DFT results

Crystal	Case	Method	Remark	Result
amorphous Si3N4 surface with 4.3 NH2 nm⁻² and 4.3 NH nm⁻²	reaction MoO2Br2 → MoO2Br2* (in which the surface's Si-N bond parts) at a full inhibitor layer of acetic acid (bound by AcOH + NH2* → C2H3O2* + NH3; 4.3 per nm²), less one molecule per cell,, supercell area 1.16 nm², p_gas = 10 Pa	transition-state theory on rev-vdW-DF2//r2SCAN+rVV10	not checked against measurements; its edge-sharing tetrahedra may be unusually reactive; one patch of a glass that a learned potential made; the product can fall back, so it assumes a further step that takes 1 s; the slab has a lower form; with estimated vibrations	common logarithm of the net per-site reaction rate in s⁻¹ at 250 °C, competition from other reactions ignored -3.8; common logarithm of the net per-site reaction rate in s⁻¹ at 400 °C, competition from other reactions ignored -5.9; common logarithm of the net per-site reaction rate in s⁻¹ at 550 °C, competition from other reactions ignored -7.3
a-SiO2 with an OH site density of 4.1 sites/nm²	reaction O-H* + Ru(dmbd)(CO)3 → O-Ru(CO)3(dmbd·H)* (Ru(dmbd)(CO)3 = tricarbonyl(2,3-dimethylbutadiene)ruthenium) at a full inhibitor layer of bis(dimethylamino)dimethylsilane (bound by SiMe2(NMe2)2 + H* → SiC4H12N* + C2H7N; 2.1 per nm²), supercell area 1.45 nm², p_gas = 10 Pa	transition-state theory on ωB97M-V//r2SCAN+rVV10	not checked against measurements; one patch of a glass that a learned potential made; the product can fall back, so it assumes a further step that takes 1 s; the slab has a lower form; with estimated vibrations	common logarithm of the net per-site reaction rate in s⁻¹ at 150 °C, competition from other reactions ignored -27.2; common logarithm of the net per-site reaction rate in s⁻¹ at 250 °C, competition from other reactions ignored -22.7; common logarithm of the net per-site reaction rate in s⁻¹ at 350 °C, competition from other reactions ignored -20.1
clean W(110) surface	reaction Si2Cl6 → Si2Cl5* + Cl* at a full inhibitor layer of butanethiol (bound by BuSH → C4H9* + S* + ½ H2; 2.7 per nm²), supercell area 1.48 nm², p_gas = 10 Pa	transition-state theory on r2SCAN+rVV10	not checked against measurements; an unconfirmed saddle; the product can fall back, so it assumes a further step that takes 1 s; with estimated vibrations	common logarithm of the net per-site reaction rate in s⁻¹ at 250 °C, competition from other reactions ignored -12.0; common logarithm of the net per-site reaction rate in s⁻¹ at 400 °C, competition from other reactions ignored -12.4; common logarithm of the net per-site reaction rate in s⁻¹ at 550 °C, competition from other reactions ignored -12.6
clean Ru(0001) surface	reaction [C2H5S]* + Ru(EtCp)2 → EtCp* + [C2H5S]Ru(EtCp) (Ru(EtCp)2 = bis(ethylcyclopentadienyl)ruthenium) at a full inhibitor layer of diethyl disulfide (bound by Et2S2 → 2 C2H5S*; 2.5 per nm²), supercell area 1.57 nm², p_gas = 10 Pa	transition-state theory on r2SCAN+rVV10	not checked against measurements; from a constrained structure, not a true saddle; the final products' energy is unknown; with estimated vibrations	common logarithm of the net per-site reaction rate in s⁻¹ at 150 °C, competition from other reactions ignored -40.6; common logarithm of the net per-site reaction rate in s⁻¹ at 250 °C, competition from other reactions ignored -33.2; common logarithm of the net per-site reaction rate in s⁻¹ at 350 °C, competition from other reactions ignored -28.1
a-Al2O3 with an OH site density of 7.2 sites/nm²	reaction O-H* + MoO2Cl2 → O-MoO2Cl* + HCl at a full inhibitor layer of HCOOH (bound by HCOOH + OH* → CHO2* + H2O; 4.5 per nm²), less one molecule per cell,, supercell area 1.11 nm², p_gas = 10 Pa	transition-state theory on HSE06-D3(BJ)//r2SCAN+rVV10	not checked against measurements; an unconfirmed saddle; one patch of a glass that a learned potential made; the slab has a lower form; with estimated vibrations	common logarithm of the net per-site reaction rate in s⁻¹ at 250 °C, competition from other reactions ignored -3.5; common logarithm of the net per-site reaction rate in s⁻¹ at 400 °C, competition from other reactions ignored -2.8; common logarithm of the net per-site reaction rate in s⁻¹ at 550 °C, competition from other reactions ignored -2.3
a-HfO2 with an OH site density of 6.7 sites/nm²	reaction SiMe2(NMe2)2 → SiMe2(NMe2)* + NMe2* (SiMe2(NMe2)2 = bis(dimethylamino)dimethylsilane), supercell area 1.19 nm², p_gas = 10 Pa	transition-state theory on rev-vdW-DF2//r2SCAN+rVV10	this method missed its lab check on sticking probabilities; one patch of a glass that a learned potential made; other bonds change too; the product can fall back, so it assumes a further step that takes 1 s; with estimated vibrations	common logarithm of the net per-site reaction rate in s⁻¹ at 150 °C, competition from other reactions ignored -13.1; common logarithm of the net per-site reaction rate in s⁻¹ at 250 °C, competition from other reactions ignored -14.0; common logarithm of the net per-site reaction rate in s⁻¹ at 350 °C, competition from other reactions ignored -14.6; common logarithm of the net per-site reaction rate in s⁻¹ at 450 °C, competition from other reactions ignored -15.1